{"compound": "YbRhH3", "space_group": "Pm-3m", "method": "DFT-r2SCAN", "resistivity anisotropy ρ_max/ρ_min (r2SCAN)": 1, "phonon-limited electrical resistivity at 77 K from the Ziman formula [μΩ·cm]": 0.32}
{"compound": "Sc2SeS2", "space_group": "C2/m", "system": "temperature: 300", "method": "self-consistent phonons (a learned potential corrected by r2SCAN, on DFT's structure as the potential relaxed it when warm)", "SCPH lowest static phonon frequency of the superlattice at 300 K with an interatomic potential corrected to the r2SCAN level [cm⁻¹]": 52, "static ω of the softest cell-doubling phonon (T = 300 K, SCPH, r²SCAN-corrected ML potential) [cm⁻¹]": 58, "static-limit frequency of the softest q = 0 optical phonon at 300 K from SCPH with a machine-learned force field corrected to r²SCAN [cm⁻¹]": 108, "degree of anharmonicity at 300 K (SCPH, machine-learned potential corrected to r2SCAN)": 0.21, "V(300 K) from SCPH with an ML potential corrected to r²SCAN [Å3/atom]": 22.52, "F_vib(300 K, SCPH, r2SCAN-corrected MLIP) [meV/atom]": -3.5}
{"compound": "SrRu2Ge2", "space_group": "I4/mmm", "method": "r2SCAN, from the optical spectrum", "plasma frequency of the conduction electrons [eV]": 2.86}
{"compound": "CaTaO3(OH)", "space_group": "Pc", "method": "DFT-r2SCAN", "piezoelectric d coefficient for hydrostatic loading [pC/N]": 7.0, "maximum shear piezoelectric coefficient [pC/N]": 20.0, "largest squared coupling factor of the thickness-shear mode [%]": 10.1}
{"compound": "Ag2SrO2", "space_group": "I41/amd", "method": "r2SCAN with independent particles and r2SCAN's gap, where absorption reaches 1 per μm", "absorption onset (α = 1 μm⁻¹) [eV]": 2.37}
{"compound": "Ba2CaCl6", "space_group": "P-62m", "method": "r2SCAN+rVV10, for one domain at 0 K", "magnitude of d33 along [001] [pC/N]": 0.0}
{"compound": "Ca2NiRhH6", "space_group": "Fm-3m", "method": "DFT-r2SCAN", "minimum over directions of the r2SCAN phonon-limited resistivity ρ at 300 K [μΩ·cm]": 3.18, "resistivity anisotropy ρ_max/ρ_min (r2SCAN)": 1, "Ziman resistivity ρe-ph at T = 77 K (r²SCAN) [μΩ·cm]": 0.22, "phonon-limited (1/ρ)(dρ/dT) at T = 300 K from r2SCAN [% per K]": 0.716, "r2SCAN Drude scattering time τ at 300 K [fs]": 58.3, "unscreened plasma frequency ωp from the r²SCAN functional [eV]": 5.14}
{"compound": "Na4Nb3SbO12", "space_group": "R3c", "method": "DFT-r2SCAN", "electronic dielectric constant": 4.61, "lowest Γ-point optical vibrational wavenumber [cm⁻¹]": 84, "frequency of the highest optical mode at the Γ point (LO–TO splitting included) [cm⁻¹]": 920, "mean polar phonon frequency [cm⁻¹]": 140}